Simulation summary

DFT-r2SCAN gives a sheet of HfPt4S4Se6 [C2/m] (1 layer) (remark: doubtful: it includes the strain energy of another functional's geometry) an E_form of -0.69 eV atom⁻¹.
PET-MAD-S 1.6 (machine-learned potential) gives Y4P4TeSe3 [#8] an E_form of -1.55 eV atom⁻¹.
DFT-HSE06 gives KRbSn2SO2 [#12] an E_form of -1.20 eV atom⁻¹.
DFT (LDA) predicts that Y3PtAl3Ge2 [#189] (remark: doubtful: it includes the strain energy of another functional's geometry) has an E_form of -0.98 eV atom⁻¹.
r²SCAN+D3(BJ) gives ordered PtS1.5Se0.5 [#12] an E_form of -0.47 eV atom⁻¹.
PET-OMAD-S (machine-learned potential) predicts that Lu2HfIn5 [Cmmm] has an E_form of -0.33 eV atom⁻¹.
DFT-HSE06 gives La3Ni2N3P2 [I4/mmm] (remark: doubtful: it includes the strain energy of another functional's geometry) an E_form of -1.28 eV atom⁻¹.
r²SCAN-L predicts that Hf4GaSnN2 [#187] (remark: doubtful: it includes the strain energy of another functional's geometry) has an E_form of -1.11 eV atom⁻¹.